Calculated properties

| Compound | Space group | System | Functional | Remark | Result |
|---|---|---|---|---|---|
| first intermediate in the aqueous cleavage of the Si-C bond of SiF3-CH2SiH3 (a cluster model of SiC or SiCO) by HF2⁻ | - | 3 further explicit waters, etchant at 1 mol/L, associative path; at this point: adduct | ωB97M-V/SMD//B3LYP-D4 | - | Si-C WBO (bond to leaving group) 0.76; IAO atomic charge at the Si centre 1.95 e; IAO charge on the leaving C -1.13 e |
| rock-salt TiC | Fm-3m | (111) top surface, current in that plane and perpendicular to [10-1], single crystal with fully diffuse surfaces | r2SCAN + a Boltzmann size-effect model | not checked against measurements; its bulk resistivity comes from a calculation that missed its lab check | resistivity at 295 K for a film thickness of 5 nm 36.5 μΩ·cm; resistivity at 295 K for a film thickness of 10 nm 24.7 μΩ·cm; resistivity at 295 K for a film thickness of 20 nm 18.1 μΩ·cm |
| Rh deposition via Rh(CH₂CHCH₂)(CO)₂(g) + 1/4 H₂O(g) → Rh(s) + 11/12 CH₃CHCH₂(g) + 9/4 CO(g) | - | - | ωB97M-V with measured sublimation enthalpies | this method missed its lab check | ΔH_298K for the reaction -0.14 eV |
| amorphous In-Ga-Zn oxide (In:Ga:Zn = 3:1:2) | - | Ga atom (neighbours O at 1.83, 1.84, 1.88 and 1.96 Å; nearest metal Zn at 2.91 Å; 2.88 Å from the defect) at interstitial H (charge +1; as a hydroxyl; nearest metals In at 2.6 Å, In at 2.7 Å, Ga at 2.9 Å, In at 3.0 Å and Ga at 3.1 Å) | LAK ΔSCF on r2SCAN geometries | not checked against measurements; a learned potential made the glass; without the cell's charged background, about 0.2 eV higher per unit of positive charge | Ga 2p core-level binding energy shift relative to the Ga average in the defect-free film 0.11 eV |
| SiC (polytype 3C, space group F-43m, dopant P, C-site dopant occupancy 3.12%, concentration 1.5×10²¹ cm⁻³) | - | periodically repeated neutral dopants, lattice constants fixed at the undoped r2SCAN values, no SOC | HSE06 on r2SCAN geometries | not checked against measurements | shift of the valence band maximum on doping, referenced to the host atomic cores -0.008 eV; VBM spectral weight 97 %; P character of the VBM 4.7 %; doping-induced conduction band edge shift (aligned at the host cores) -0.148 eV; spectral weight retained by the conduction band edge 99 %; P share of the CB edge 3.0 % |
| amorphous In-Ga-Zn-O (In:Ga:Zn = 10:1:1) | - | In atom (bonded to 5 O; 2.50 Å from the defect) at an O vacancy (charge 0; the missing O was bonded to 3 In; nearest metals In at 1.3 Å, In at 1.9 Å, In at 2.5 Å, In at 3.6 Å and In at 3.6 Å) | DFT-r2SCAN | such values missed their lab check, which had only other elements; a learned potential made the glass; includes a lasting rearrangement of the glass | ¹¹⁵In NQCC (C_Q) -356 MHz; quadrupolar asymmetry parameter η_Q 0.45 |
| cubic C | Fd3̄m, No. 227 | (001)[100] shear loading, all other σ_ij = 0 | DFT-r2SCAN | past the first instability in r2SCAN | length of the most stretched C–C bond at 31.5% shear strain 1.772 Å; length of the most stretched C–C bond at 35% shear strain 1.812 Å; length of the most stretched C–C bond at 38.5% shear strain 1.856 Å; length of the most stretched C–C bond at 42% shear strain 1.916 Å |
| initially bare α-quartz SiO2(0001), closed by siloxane bridges, after replacing 7.0 O per nm² by 2 F each | - | removal of one surface atom as SiF4(g), 1.44 nm² cell | RPBE//r2SCAN+rVV10 | not checked against measurements; a rebuilt layer, which a real surface needn't reach; an upper bound | ΔE_removal at the most favorable site found, with any ligands drawn from the surface 0.67 eV |
| gas-phase DEA reaction SOBr + e⁻ → SBr⁻ + O | - | - | r2SCAN-D4//ωB97X-D3(BJ) | not checked against measurements | thermodynamic energy threshold E_thr at 0 K 2.55 eV |
| Si₃N₄ | - | primary knock-on nitrogen atom, β-Si₃N₄ type, PKA site: off 3-fold axes, CN = 3 (Si), cell: 182 atoms, 0 K, recoil angle to a neighbor→PKA bond vector ≈ 3°, to a PKA→neighbor bond vector = 54°, to c = 93°, impact parameter b = 0.2 Å for N at 4.2 Å along the recoil direction | r2SCAN molecular dynamics | not checked against measurements; from the kinematics of one head-on collision with a free atom | threshold Xe ion energy for any lasting displacement damage 56.5 eV; minimum electron kinetic energy to reach the recoil threshold for any residual lattice damage 113 keV |
| cleavage of the Si–C bond in Si(OSiH₃)₂(OH)-CH₃, a molecular model of low-k organosilicate glass, by the HF₂⁻ ion in water | - | 3 extra explicit H2O, [etchant] = 1 M, associative pathway | LC-ωPBE-D3(BJ)/SMD//B3LYP-D4 | this method missed its lab check | ΔG_RC relative to isolated reactants (T = 25 °C) 27.6 kJ/mol; free energy of TS1 (Si–F formation with H transfer) relative to the isolated reactants at 25 °C 87.3 kJ/mol; ΔG(separated reactants → intermediate adduct) at 25 °C 59.2 kJ/mol; free energy of the second transition state (Si–C bond breaking and hydrogen transfer) relative to the isolated reactants at 25 °C 166.0 kJ/mol; relative free energy of the product complex (PC) at 25 °C, with the sum of the isolated reactants set to zero -68.4 kJ/mol |
| the reaction cyclo[C(C(CH2)2)CH(O)CHC(CH2)CHCH]* → cyclo[C(C(CH2)2)CH(O)CHC(CH)CHCH]* + H* on Ru(0001) | - | - | RPBE//rev-vdW-DF2 | - | energy barrier for the surface reaction from the adsorbed initial state 1.11 eV |